| compound | symmetry | system | functional | remark | electron work function [eV] |
|---|---|---|---|---|---|
| (100)-oriented tetragonal tin mercury selenide SnHg3Se4 surface | I-42m | 9.4 Å thick | WC | - | 4.10 |
| Mo-Co-Pt compound MoCo2Pt | - | (100)-oriented film, thickness ≈ 7 Å, Rh substituted for the outermost Co | DFT-HSE06 | doubtful | 4.98 |
| Y3PtIn5 | P-62m | (10-10) surface, 12.8 Å film | DFT-PBEsol | - | 3.66 |
| (11-20)-oriented trigonal hafnium zirconium carbide HfZrC surface | P3m1 | 8.2 Å thick | DFT-HSE06 | - | 3.16 |
| (100)-oriented tetragonal Ni6SiS2 surface | I4mm | 5.2 Å thick | HISS | - | 5.00 |
| Ag2RhCl6 | R-3 | sheet, 1 layer | rVV10 | - | 6.90 |
| Pd6ZnSi | I4/mmm | (100) surface, 4.0 Å film | DFT-PBEsol | - | 5.00 |
| (010)-oriented orthorhombic tantalum tungsten boride TaW2B4 surface | Immm | 8.0 Å thick | rev-vdW-DF2 | - | 5.19 |
| (110)-oriented tetragonal Mn-Co-Ga compound MnCo4Ga5 surface | P4/mmm | 7.9 Å thick | DFT (LDA) | - | 4.91 |
| (100)-oriented tetragonal calcium gold copper germanide CaAuCuGe2 surface | I-4m2 | 4.2 Å thick | DFT-PBEsol | - | 3.71 |
| IrPd2Sn4 | R-3m | (11-20) surface, 10.5 Å film | r2SCAN+SOC | - | 4.62 |
| Au5Ag2Cu | I4/mmm | (100) surface, 10.0 Å film | BEEF-vdW | - | 4.92 |
| rhombohedral ordered Zr0.75Ti0.25Te2 | R-3m | isolated sheet, number of layers: 1 | rVV10 | - | 5.02 |
| (010)-oriented orthorhombic strontium aluminum silicide Sr3Al2Si2 surface | Immm | 9.5 Å thick | DFT-r2SCAN | - | 3.26 |
| Ta-Nb compound Ta10Nb | - | (001)-oriented film, approximately 7 Å thick, {510} in cubic notation, with titanium replacing the outermost tantalum | DFT-HSE06 | - | 3.48 |
| Ta2NbSiC4 | P3m1 | (11-20) surface, 6.6 Å film | DFT-HSE06 | - | 4.07 |
| (110)-oriented tetragonal barium iridium phosphide BaIr8P4 surface | I4/m | 14.6 Å thick | DFT-HSE06 | - | 5.19 |
| (11-20)-oriented hexagonal cobalt nickel indium antimonide Co2Ni2InSb surface | P-6m2 | 6.4 Å thick | DFT-HSE06 | not the ground state; doubtful | 4.46 |
| (100)-oriented tetragonal YRhNiB2C surface | I-4m2 | 7.2 Å thick | TM | - | 4.20 |
| (110)-oriented tetragonal Pt-Pd-Zn compound Pt4Pd4Zn surface | I4/mmm | 5.8 Å thick | DFT-PBEsol | - | 5.30 |
| KRhSe2 | R-3m | (11-20) surface, 3.9 Å film | TASK | - | 2.85 |
| La4PdZn | P4/mcc | (101) surface, 4.7 Å film | DFT-HSE06 | - | 2.80 |
| MnSnSe4 | C2/m | sheet, 2 layers | PBEsol+SOC | - | 5.63 |
| (100)-oriented monoclinic Zr-Ti-Nb compound ZrTi2Nb6 surface | C2/m | 9.6 Å thick | WC | - | 3.13 |